First-principles data

| Formula | Space group | Case | Functional | Remark | Surface energy [J/m²] |
|---|---|---|---|---|---|
| IrMoTa2 | P4_2/mmc, No. 131 | (110) surface plane | r²SCAN | - | 3.00 |
| Ir4Co5 | I4/mmm, No. 139 | (211) surface plane | r²SCAN | - | 2.44 |
| Zr3N | R-3c | (11-26) surface | r²SCAN | - | 2.02 |
| NiMg6O8 | Fm-3m, No. 225 | (210) surface plane, treated as non-magnetic | r2SCAN+U | may be polar | 1.92 |
| MoTa2Ti3B4 | Amm2, No. 38 | (100) surface plane | r²SCAN | - | 3.36 |
| yttrium digermanate (Y2Ge2O7) | C2/m, No. 12 | (111) surface plane | r²SCAN | - | 1.22 |
| Cr3FeZn2O8 | R-3m, No. 166 | (0001) surface plane | r²SCAN | - | 1.66 |
| CaBe2Ge2-type Ni2CeAs2 | - | (102) surface plane | r²SCAN | - | 1.11 |